Computed values

## rhombohedral CoGaB2O6 (space group R-3), FM
LDA+U results
magnetization M: 0.40 Bohr magnetons per atom

## Ti5Ir (space group P4/mmm)
HSE12+SOC results
electronic density of states near the Fermi level (within about 0.2 eV): 0.635 states/eV per atom